compound	case	functional	remark	result
RhCl(CO)₂* dissociation to Rh(CO)₂* and Cl* on the Al/Rh-terminated RhAl(110) surface at a preadsorbed CH₃ coverage of 5.9 nm⁻²	1.01 nm² cell	harmonic transition-state theory on r2SCAN+rVV10//rev-vdW-DF2	the same calculation in rev-vdW-DF2 missed its lab check on clean surfaces' barriers; any barrier to entering the layer is left out; no saddle, as the path falls straight to the products; may be too fast, as any rise to the separated fragments isn't counted	log10 of the reaction probability per collision from the gas (300 °C, if the layer doesn't block it) 0.0
the reaction SiHCl3* → SiCl3* + H* on Ni-terminated δ-Ni2Si(100) (axes b < a < c) precovered with 13.4 Si per nm²	1.05 nm² cell	rev-vdW-DF2	this method missed its lab check on clean surfaces' barriers; the surface itself rearranges	activation barrier from the adsorbed reactant 0.52 eV; reverse activation barrier from the separately adsorbed products 1.82 eV; energy of the transition state relative to the gas-phase reactant 0.04 eV
clean copper (100) surface	ordered monolayer of the amine C6H7N (R-NH2 → RNH2*, R = phenyl), 3.94 molecules per nm², 2 per cell	r2SCAN+rVV10 on rev-vdW-DF2 geometries	this kind of calculation missed its lab check; such changes were mostly too negative; not every molecule is bonded to the surface	change in work function on coating -1.20 eV
ZB InP	complex formed by sulfur incorporated on the phosphorus sublattice and a vacant indium site, charge -2, atom: P with 3 In at 2.52 to 2.53 Å, 2.2 Å from the defect	r2SCAN ΔSCF	such values missed their lab check, which had only other elements; one k-point can split like atoms by about 0.3 eV	core-level P 2p binding-energy shift (relative to the perfect crystal) -1.02 eV; initial-state part of the P 2p shift (relative to the perfect crystal) -0.99 eV; final-state (screening) part of the P 2p shift (relative to the perfect crystal) -0.03 eV
OH-terminated α-cristobalite SiO₂(101) bearing 4.9 single Si–OH groups per square nanometer	C atom (in C7H9MgO3; bonded to H, O and 2 C) of the adsorbed product of the step O-Mg(EtCp)* + O3 → O-Mg(EtCpO3)* (earlier: Mg(EtCp)2 binds at O-H and loses EtCp as EtCpH), coverage 0.61 per nm²	HSE06 ΔSCF on r2SCAN+rVV10 geometries	not checked against measurements; the product may have lower forms	core-level C 1s binding-energy shift (relative to C bonded to H, 2 C and Mg in gaseous Mg(EtCp)2, C-C 1.42 Å, C-Mg 2.32 Å) 1.68 eV
fivefold site of GaF₃(011̄2)	ligand transfer F* + AlCl(CH3)2 → Cl* + AlF(CH3)2, which hands Cl to a top Ga atom (originally bonded to 5 F; already with 2 Cl in place of as many F), 2.01 nm² cell	r2SCAN+rVV10	not checked against measurements; other bonds change too; the ligand ends on another atom	reaction energy (from the separated reactants to the separated products) -0.50 eV
hydroxyl-covered anatase TiO₂(001) with a terminal OH density of 4.7 × 10¹⁴ cm⁻²	Cl atom (bonded to 2 F, and to O of the surface) of intact adsorbed ClF3, coverage 0.78 per nm²	HSE06 ΔSCF on r2SCAN+rVV10 geometries	not checked against measurements; the real surface's full reconstruction is left out; partly dissociated, with a bond stretched by over 18%; less sure, as electrons probably drifted into a level that the hole pulls down; functionals disagree widely	core-level Cl 2p3/2 binding-energy shift (relative to Cl bonded to 3 F in gaseous ClF3) -3.39 eV
the aqueous cleavage of the Si-H bond of Si(SiH3)3-H (a cluster model of silicon) by OH⁻	4 further explicit waters, etchant at 1 mol/L, associative path	DLPNO-CCSD(T)/CBS//B3LYP-D4 plus ωB97M-V/SMD solvation	this method missed its lab check; the change with temperature is unreliable	log10 of the Eyring rate per bond in s⁻¹ (80 °C, 1 mol/L of etchant) -1.8
gaseous TeCl(NEt2)⁻	doublet, anion of: chloro(diethylamido)tellurium	ωB97X-D3(BJ)	-	Hirshfeld charge on the Te atom -0.04 e; Hirshfeld charge on the Cl atom -0.63 e; Hirshfeld charge on the diethylamido ligand -0.33 e; Hirshfeld spin population on the Te atom 0.69; Hirshfeld spin population on the Cl atom 0.08; Hirshfeld spin population on the diethylamido ligand 0.23
CH₃C* → CH₂C* + H* on Ir(100)	-	RPBE//rev-vdW-DF2	not checked against measurements	reaction energy (each species adsorbed separately) 0.24 eV
(0001)-oriented wurtzite AlN between short-circuited nickel-terminated NiSi₂(001) electrodes	8 cation planes thick, fluorite-type NiSi2 strained to fit the film, abrupt single-domain model, polarized from bottom to top, with one N vacancy in the outermost layer at the top interface, one per 75 Å², neutral cell	r2SCAN+rVV10	not checked against measurements; an electrode reconstructed	distance from the emptied site to the nearest Ni (after relaxation) 2.05 Å; distance from the emptied site to the nearest Al (after relaxation) 1.95 Å
elementary step CH₃CH₂I* → CH₂CH₂I* + H* on N(CH₃)₂-covered Mo(110) with 4.5 preadsorbed N(CH₃)₂ per nm²	1.12 nm² cell	optB88-vdW//rev-vdW-DF2	the same calculation in rev-vdW-DF2 missed its lab check on clean surfaces' barriers; the layer rearranges into a higher form than its reference, and a lower one may exist; a lower path, on which other bonds change too, may exist; the clean surface's value is doubtful; a reactant or product has no intact minimum	energy of the transition state less that on the clean surface, both relative to the gas 1.67 eV
cubic SrTiO3 (Pm-3m) with La on 12.5% of the Sr sites (2.1×10²¹ cm⁻³)	periodic array of neutral dopants, at the undoped r2SCAN lattice, no spin-orbit coupling	LAK on r2SCAN geometries	not checked against measurements; forms that distort the whole host were lower	shift of the valence band edge on doping (aligned at the host's cores) -0.135 eV; spectral weight kept by the valence band edge 99 %; share of the valence band edge on La 0.5 %; shift of the conduction band edge on doping (aligned at the host's cores) 0.097 eV; spectral weight kept by the conduction band edge 100 %; share of the conduction band edge on La 0.6 %
O-site N near the a-Al₂O₃/a-InGaZnO₄ interface	0.4 Å into the amorphous Al2O3 from interface 2, at a site bonded to 2 Al + 2 In	DFT-r2SCAN	one site in one model; includes a wider rearrangement of the stack; not converged with the cell's size; the same calculation in HSE06 missed its lab check	effective correlation energy U (charge +2) 0.44 eV
hydroxylated α-Al₂O₃(0001) slab carrying 15.3 bridging OH groups per square nanometer of surface	Al atom (in C4H10AlO2; bonded to 2 O, and to 3 O of the surface) of the adsorbed product of the step O-AlMe(OiPr)* + H2O2 → O-Al(OMe)(OiPr)* + H2O (earlier: AlMe2(OiPr) monomer binds at O-H and loses Me as CH4), coverage 0.73 per nm²	PBEsol ΔSCF on r2SCAN+rVV10 geometries	not checked against measurements; the product may have lower forms	core-level Al 2p3/2 binding-energy shift (relative to Al bonded to O and 2 C in gaseous AlMe2(OiPr)) -1.91 eV
atomic Cl adsorbed on Si-terminated MnP-type RhSi(011) (axes b < a < c) precovered with 8.8 Cl per nm²	1.58 nm² cell	rev-vdW-DF2	-	net Bader charge on the adsorbate -0.36 e; work function change on adsorption 0.00 eV; highest harmonic wavenumber of the adsorbate 262 cm-1